compound  space group  system  theory  remark  result
gaseous Te(SiMe3)2  -  name: bis(trimethylsilyl)tellurium  PBE0-D3(BJ)//ωB97X-D3(BJ)  not checked against measurements  vertical ionization energy 7.57 eV; adiabatic ionization energy 7.25 eV
gas-phase reaction CH3CH(CH3)NCH2 → CH3CHNCH2 + CH3  -  -  ωB97M(2)//PBE0-D3(BJ)  not checked against measurements  ΔH_rxn at 298 K 324.4 kJ/mol
diamond cubic elemental silicon  Fd-3m, cubic  Al_Si defect, q = -1, n_def = 1 × 10²⁰ cm⁻³, no scattering by free carriers  PBEsol (partly with r2SCAN force constants) + T-matrix and Boltzmann transport  the same calculation in r2SCAN missed its lab check on dopants that give free carriers  phonon thermal conductivity at 300 K with the defect's mass mismatch but unchanged force constants 131 W/m·K; lattice thermal conductivity κ_L at 300 K including only the force-constant perturbation of the defect 107 W/m·K
insertion reaction SiH(CH3)3 + SiH2 → CH3SiH2SiH(CH3)CH3 in the gas phase  -  -  ωB97X-D3(BJ)  -  Δ‡S at 298 K and 1 bar (singlet PES, referenced to separated reactants) -157.7 J/(mol K); ΔE_ZPE (singlet TS minus separated reactants) 12.1 kJ/mol
the aqueous equilibrium [Fe(NH3)3(H2O)3]³⁺ ⇌ [Fe(NH3)3(OH)(H2O)2]²⁺ + H⁺  -  -  r2SCAN-D4/SMD//B3LYP-D4 with 12 explicit outer waters  the same calculation in ωB97M-V/SMD missed its lab check; the method's mean absolute error on like measurements is 2.6 log units  pK_a at 25 °C -0.4
monoclinic hafnium(IV) oxide  -  H_i–N_O center, on O bonded to 3 Hf at 2.08 Å on average, magnetization 1 μB per cell at charge +3 and 0 μB per cell at charge +2, not the lowest-energy form at charge +2  DD-r2SCAN  one charge is never the lowest (negative U); it has rearranged away from the named sites; the pair isn't bound at some charges; the host also self-traps holes; such barriers missed their lab check, and real ones can be far lower  E_b (Marcus), hole capture, q = +2 0.13 eV
the reaction CH3NC(CH2)O* + O* → CH3NC(CH)O* + OH* on Ru(10-11)  -  -  rev-vdW-DF2  not checked against measurements  ΔE of reaction with adsorbates at infinite separation 0.46 eV
1L-WSe2/1L-MoSe2/1L-WSe2 (AbA CaC AbA)  -  stacking notation starts at the bottom, capitals mark anions, common in-plane lattice imposed on the layers  HSE06-D3(BJ) on r2SCAN+rVV10 geometries  not checked against measurements  ΔV (top vacuum − bottom vacuum) 0.0 mV; perpendicular 2D polarization P_⊥ (positive from bottom to top) 0.000 pC/m